Formula  Case  Theory  Remark  ΔEB(Si 2p3/2) relative to Si coordinated by 3 Cl and one Si in Si2Cl6 gas [eV]  ΔBE_initial-state(Si 2p3/2) vs. Si bonded to 3 Cl and Si in Si2Cl6(g) [eV]  Si 2p3/2 BE shift due to final-state effects (ref. Si bound to 3 Cl and Si in Si2Cl6 vapour) [eV]
surface-hydroxylated m-HfO2(001) (7.6 OH_br/nm²)  Si atom (in Cl5Si2; bonded to 2 Cl and Si, and to 3 O of the surface) of the adsorbed product of the step O-H* + Si2Cl6 → O-Si(SiCl3)Cl2* + HCl (SiCl3 = trichlorosilyl), 0.95 nm⁻² coverage  r2SCAN ΔSCF on r2SCAN+rVV10 geometries  not checked against measurements; the product may have lower forms  -1.98  -0.80  -1.18